Simulation summary

1. Pt4TiPd3Si2Ge2 [I4mm]: MVS N(E) within ~0.4 eV of E_F 0.436 states/eV per atom
2. Zr5TaGe4 [P4/m], neutral Zr monovacancy (4-fold site), 30-atom host supercell: HSE06 N(E) within ~0.4 eV of E_F 0.444 states/eV per atom
3. Cu2Sb-type manganese aluminum germanide [P4/nmm]: r2SCAN N(E) within ~0.4 eV of E_F 0.353 states/eV per atom, spin polarization near E_F 32.88 %, maximum atom-resolved spin moment 2.638 μB; vs expt.: ordered moment = 1.7 μB (Cu2Sb type, for Mn, M(I) site)
4. Pd3NiGe4 [Pm], Sn incorporated on the Ge sublattice (next to 2 Ge, 2 Ni and 4 Pd), 1 out of 16: r2SCAN N(E) within ~0.4 eV of E_F 0.287 states/eV per atom
5. TaW2Mo8 [C2/m]: r2SCAN+SOC N(E) within ~0.4 eV of E_F 0.499 states/eV per atom
6. TiTa4NbC6 [Pmm2], Sn incorporated on the Nb sublattice, 1 out of 4: r2SCAN N(E) within ~0.4 eV of E_F 0.301 states/eV per atom
7. ordered Sn0.25Ge0.75 [P-1], Pb incorporated on the Sn sublattice (next to 2 Ge and 2 Sn), 1 out of 8: PBEsol N(E) within ~0.4 eV of E_F 0.100 states/eV per atom
8. Zr4NiGe [I422]: PBEsol N(E) within ~0.4 eV of E_F 1.093 states/eV per atom
9. ZrTaMo2S8 [P-6m2]: HSE06+D3(BJ) N(E) within ~0.4 eV of E_F 0.209 states/eV per atom
10. VHf4TaC6 [P1], neutral C monovacancy (next to 4 Hf and 2 V), 36-atom host supercell: PBEsol N(E) within ~0.4 eV of E_F 0.274 states/eV per atom
11. Fe2Pt3Al [Cmmm]: PBEsol N(E) within ~0.4 eV of E_F 0.701 states/eV per atom, spin polarization near E_F -53.05 %, G_Hill 93.84 GPa, E_Hill 246.7 GPa, maximum atom-resolved spin moment 2.986 μB, ν_H 0.315
12. VCo3 [Pm-3m], Fe substituting for V, 1 in 8: r2SCAN (remark: doubtful) N(E) within ~0.4 eV of E_F 0.762 states/eV per atom, spin polarization near E_F -81.95 %, total spin magnetic moment of the cell 21.19 μB, maximum atom-resolved spin moment 3.061 μB
13. TiMo3STe7 [Pm], Br substituting for Te (site 1 of 7), 1 in 14: HISS N(E) within ~0.4 eV of E_F 0.352 states/eV per atom
14. V3Mo4 [R-3]: OFR2 N(E) within ~0.4 eV of E_F 0.760 states/eV per atom
15. TaMoN [P4/nmm], Cd incorporated on the Ta sublattice, 1 out of 8: HSE12s N(E) within ~0.4 eV of E_F 0.198 states/eV per atom
16. Sc5S7 [C2/m], Se incorporated on the S sublattice (site 4 of 4), 1 out of 21: PBEsol N(E) within ~0.4 eV of E_F 0.246 states/eV per atom
17. Mg5Zr2Ta2 [Immm]: HSEsol N(E) within ~0.4 eV of E_F 0.472 states/eV per atom, ΔH_mix relative to Mg5Zr4 (I4/mmm) and Mg5Ta4 (I4/mmm) 22.78 meV per atom
18. SrRh2As2 [I4/mmm], Sb substituting for As, 1 in 10: r2SCAN+rVV10 N(E) within ~0.4 eV of E_F 0.652 states/eV per atom
19. WCr2 [Fd-3m], neutral Cr monovacancy, 24-atom host supercell: PBEsol N(E) within ~0.4 eV of E_F 1.156 states/eV per atom
20. Zr4SnSe5Te5 [P3m1], neutral Sn-on-Te antisite defect (site 4 of 5), 45-atom host supercell: HSE06+D3(BJ) N(E) within ~0.4 eV of E_F 0.215 states/eV per atom
21. V10CuAu [C2/m]: LDA N(E) within ~0.4 eV of E_F 1.106 states/eV per atom
22. Th2Pd2In [P4/mbm], neutral In monovacancy, 30-atom host supercell: PBEsol N(E) within ~0.4 eV of E_F 0.743 states/eV per atom
23. Al2C [P-3m1], Cd substituting for Al, 1 in 18: vdW-DF3-opt2 N(E) within ~0.4 eV of E_F 0.186 states/eV per atom
24. Ta3IrRu3Al [I4mm]: TM N(E) within ~0.4 eV of E_F 0.583 states/eV per atom
25. Hf6N5 [C2/m]: PBEsol N(E) within ~0.4 eV of E_F 0.341 states/eV per atom
26. TaNb6 [I4/mmm]: r2SCAN N(E) within ~0.4 eV of E_F 1.368 states/eV per atom
27. Y3LuAs2SbBi [Pm]: r2SCAN N(E) within ~0.4 eV of E_F 0.134 states/eV per atom, ΔH_mix relative to Lu4As2SbBi (P2/m) and Y4As2SbBi (P2/m) 1.558 meV per atom
28. ordered Ti2Sn0.5Si0.5N [P-6m2], B incorporated on the N sublattice, 1 out of 8: r2SCAN N(E) within ~0.4 eV of E_F 0.517 states/eV per atom
29. L12 FePd3, Al incorporated on the Fe sublattice, with 25% aluminum: HSE06 N(E) within ~0.4 eV of E_F 0.428 states/eV per atom, spin polarization near E_F -35.15 %, total spin magnetic moment of the cell 13.89 μB, maximum atom-resolved spin moment 3.846 μB
30. MnPt2Ag [P2/m], Au incorporated on the Pt sublattice, 1 out of 16: HSE06 N(E) within ~0.4 eV of E_F 0.315 states/eV per atom, total spin magnetic moment of the cell 0.000 μB, maximum atom-resolved spin moment 4.394 μB
31. Fe2P-type Pd2Ge, Ag incorporated on the Pd sublattice (11-fold site), with 5.56% silver: r2SCAN N(E) within ~0.4 eV of E_F 0.193 states/eV per atom
32. Mn2CoIn [F-43m]: N12 (remark: doubtful) N(E) within ~0.4 eV of E_F 0.763 states/eV per atom, spin polarization near E_F 38.50 %, maximum atom-resolved spin moment 2.875 μB